Computed values

Formula	Space group	Case	Method	Remark	Result
Pb2CdS2Se	P3m1	-	LDA	-	volume 23.6 Å^3/atom
BiGaCa3Ba3O2	P-4m2	-	LAK	doubtful	DOS within ~0.2 eV of E_F 0.157 states/eV per atom
Sn3Cu2AuNi6	Immm	-1% biaxial strain in the (100) plane	PBEsol	-	first-shell Cu bond distance (max.) 2.863 angstrom; strain along the (100) plane normal 1.058 %
Co2Mn	P-3m1	at 2.5 GPa	PW91	-	DOS within ~0.2 eV of E_F 1.461 states/eV per atom; avg. Fermi velocity v_F 3.006 10⁵ m/s